Calculated properties

| formula | space group | functional | result |
|---|---|---|---|
| Bi9Si6O26 | No. 1 | r²SCAN | hole mass (at 20° from the normal to the ac plane) 2.9 m_e; hole mass (at 11° from [011]) 4.8 m_e; hole mass (at 2° from the normal to the bc plane) 12 m_e |
| PbRuCl6 | C2/m | r2SCAN+rVV10 | hole mass (at 2° from the normal to the ab plane) 7.9 m_e; hole mass (along b) 16 m_e |
| LiV4O10 | P1 | r2SCAN+U | hole mass (along b) 7.3 m_e |
| C17H13Cl2NO4 | No. 2 | r2SCAN+rVV10 | hole mass (at 5° from [110]) 6.8 m_e; hole mass (at 4° from the normal to the ab plane) 29 m_e |